compound; symmetry; system; functional; result
orthorhombic TcRuSi; Pnma; spin-orbit: if heavy; r²SCAN with the coupling to phonons; Sommerfeld coefficient γ (r2SCAN, SOC-corrected where applicable) 11.44 mJ/(mol K²)
cubic Ti8CN7; Fm-3m; -; r²SCAN with the coupling to phonons; Sommerfeld coefficient γ (r2SCAN, SOC-corrected where applicable) 23.67 mJ/(mol K²)
orthorhombic Sc4GeS3; Pmmm; spin-orbit: if heavy; r²SCAN with the coupling to phonons; Sommerfeld coefficient γ (r2SCAN, SOC-corrected where applicable) 9.56 mJ/(mol K²)
tetragonal Zr2HgZn2; P4/mbm; -; Eliashberg theory (on r²SCAN's linear response, with PBEsol's spin-orbit correction); "Sommerfeld coefficient γ (r2SCAN, SOC-corrected where applicable) 4.02 mJ/(mol K²); anisotropic Migdal–Eliashberg critical temperature T_c (r²SCAN, SOC-corrected where applicable) 0.0 K; dimensionless e-ph coupling constant 0.22; isotropic Eliashberg T_c 0.0 K; λ⟨ω²⟩ (r2SCAN, with any SOC correction) 50 meV²; logarithmic moment ω_log of the Eliashberg spectral function at the r2SCAN level, after any spin-orbit correction 10.7 meV"
hexagonal Ti3Ru3AsP2; P-62m; spin-orbit: if heavy; r²SCAN with the coupling to phonons; Sommerfeld coefficient γ (r2SCAN, SOC-corrected where applicable) 30.02 mJ/(mol K²)
tetragonal Hf4Ta3Mo4Os; P4/mmm; -; Eliashberg theory (on r²SCAN's linear response, with PBEsol's spin-orbit correction); "Sommerfeld coefficient γ (r2SCAN, SOC-corrected where applicable) 61.31 mJ/(mol K²); anisotropic Migdal–Eliashberg critical temperature T_c (r²SCAN, SOC-corrected where applicable) 7.8 K; EPC constant λ (r2SCAN, SOC-corrected where applicable) 0.90; T_c from the isotropic Eliashberg equations using r2SCAN with any SOC correction applied 7.5 K; relative spread of the superconducting gap over the Fermi surface (r2SCAN, with any SOC correction) 29 %; clean-limit λ_L (r2SCAN, SOC-corrected where applicable) 48 nm"
trigonal TiNb2C3; P-3m1; spin-orbit: if heavy; r²SCAN with the coupling to phonons; Sommerfeld coefficient γ (r2SCAN, SOC-corrected where applicable) 7.79 mJ/(mol K²)
monoclinic CuRuSe4; P21/c; spin-orbit: if heavy; r²SCAN with the coupling to phonons; Sommerfeld coefficient γ (r2SCAN, SOC-corrected where applicable) 9.23 mJ/(mol K²)